Simulation summary

At the r2SCAN level, a film of Ni₃Si on Si (001), with Ge segregated at the interface shows an interface energy of 0.80 J/m^2.
According to r2SCAN, a film of Ni₄B₃ on InGaP₂ (001) has an interface energy of 0.97 J/m^2.
At the r2SCAN level, a Rh₃Nb/a-HfSiO₄ stack (remark: a learned potential made the glass) shows a Φm of the separated electrode of 4.269 eV and a work per unit area to separate the interface without relaxation of 1.330 J/m^2.
At the HSE06 level, Al in place of Si at the interface of SiO2 on Si(110), abrupt model (1.59×10¹⁴ per cm²) (remark: includes band bending; an idealized interface; this method failed its lab check) shows a dopant-induced potential step at the SiO₂/Si interface (positive when SiO₂ bands rise relative to Si) of 0.17 eV.
At the r2SCAN+rVV10 level, hexagonal TiB₂ (0001) grown on hexagonal SrIn₂P₂ (0001) (remark: this method failed a lab check: work of separation) shows an ideal work of separation of 3.01 J/m^2.
At the r2SCAN level, TiSi(101)/Si(001) interface with As substituted for Si (1.69×10¹⁴ cm⁻²) (remark: a nearly equal site gives another shift; an idealized interface; this method failed its lab check) shows an E(Si site, 2nd TiSi atomic layer) − E(main interface site) of 0.20 eV and an energy for Si-site substitution in the TiSi interior with respect to the main interfacial site of 0.36 eV.
At the r2SCAN+rVV10 level, hexagonal BN (0001) grown on tetragonal WSi₂ (110) (remark: an idealized interface; this method failed its lab check) shows a reciprocal of the frozen-ion interface capacitance per unit area of -1.5 m²/F and an EOT increase with ions held fixed of -0.5 Å.
According to r2SCAN, a film of TaSi₂ on Si (001), with Ba segregated at the interface has an interface energy of 1.44 J/m^2.
According to r2SCAN with hybrid band edges, the GaN/a-Tm₀.₇Sc₀.₃O₀.₉₁N₀.₃₉ interface (remark: a learned potential made the glass; 4f levels left out) has an Ev(GaN) - Ev(Tm₀.₇Sc₀.₃O₀.₉₁N₀.₃₉) of -0.559 eV.
At the r2SCAN level, a film of TaAl₃ on AlGaSb₂ (001) shows an interface energy of 1.38 J/m^2.
At the r2SCAN+rVV10 level, P4/mmm SrNb4O6(001) on Fd-3m ZnGa2O4(100) shows a d_min (film–substrate) of 2.44 Å and an interfacial dipole energy of -5.05 eV.
At the r2SCAN+rVV10 level, the Pt₃Sn (111)/zabuyelite-structured Li₂CO₃ (001) interface (remark: this method failed a lab check: a work of adhesion's change between two substrates) shows an ideal work of separation of 0.50 J/m^2, a work of adhesion (capped at twice the metal surface energy) of 0.50 J/m^2 and a Young contact angle θY of 135 degrees.
According to r2SCAN with HSE06 band edges, a film of Ta₂B on Ge (001) (remark: this method failed its lab check) has an electron injection barrier of 0.65 eV and a hole injection barrier of 0.00 eV.
According to r2SCAN+rVV10 with HSE06 band edges, a film of tetragonal ZnGeAs₂ (110) on tetragonal CuInSe₂ (110) (remark: not checked against measurements) has an Ev(ZnGeAs₂) - Ev(CuInSe₂) of 0.38 eV and an Ec(ZnGeAs₂) - Ec(CuInSe₂) of 0.66 eV.
According to r2SCAN+rVV10, Rh(111) on HfO2(110) (polar orthorhombic hafnia structure) (remark: this method failed a lab check: a work of adhesion's change between two substrates) has an ideal work of separation of 1.86 J/m^2, a work of adhesion (capped at twice the metal surface energy) of 1.86 J/m^2 and a Young contact angle θY of 108 degrees.
At the r2SCAN with HSE06 band edges level, a film of LaSi on AlAs (110) (remark: this method failed a lab check: a barrier's change between two contacts on one III–V crystal; this method failed a lab check: a barrier's change between two nitrides or other such compounds on Si or Ge) shows an electron injection barrier of 1.25 eV and a hole injection barrier of 0.75 eV.
According to r2SCAN with HSE06 band edges, a film of LaGa₂ on 4H-SiC (000-1) (remark: this method failed its lab check) has an electron injection barrier of 2.32 eV and a hole injection barrier of 0.82 eV.
At the r2SCAN+rVV10 level, tetragonal SrTiN₂ (001) grown on hexagonal MoS₂ (0001) shows an ideal work of separation of 0.61 J/m^2, a d_min (film–substrate) of 3.19 Å and an interfacial dipole energy of -2.02 eV.
At the r2SCAN+rVV10 level, Pm-3m PdCu3(100) on P63mc CdSe(11-20) (remark: this method failed a lab check: work of separation) shows an ideal work of separation of 1.55 J/m^2.
At the r2SCAN+rVV10 level, trigonal ZrTe₂ (0001) grown on cubic BN (110) shows a d_min (film–substrate) of 3.39 Å and an interfacial dipole energy of -0.17 eV.
At the r2SCAN+rVV10 level, the La (111)/rock salt-structured TaC (001) interface shows an ideal work of separation of 2.57 J/m^2, a work of adhesion (capped at twice the metal surface energy) of 1.70 J/m^2, a Young contact angle θY of 0 degrees and an interface spacing of 2.50 Å.
According to r2SCAN+rVV10, tetragonal GeO₂ (101) grown on rhombohedral CaCO₃ (0001) has an ideal work of separation of 1.45 J/m^2, a d_min (film–substrate) of 1.93 Å and an interfacial dipole energy of 1.02 eV.
According to r2SCAN+rVV10, ML MoSSe (Se side down) on a VN (100) electrode has an energy per unit area to separate the interface into unrelaxed slabs of 0.583 J/m^2, an interface distance d of 3.003 Å, a WF of the contact of 3.775 eV and a vacuum level (VL) shift due to the added sheet of 1.047 eV.
According to r2SCAN+rVV10, the Pd (111)/cubic perovskite-structured KTaO₃ (110) interface (remark: this method failed a lab check: a work of adhesion's change between two substrates) has an ideal work of separation of 0.90 J/m^2, a work of adhesion (capped at twice the metal surface energy) of 0.90 J/m^2 and a Young contact angle θY of 122 degrees.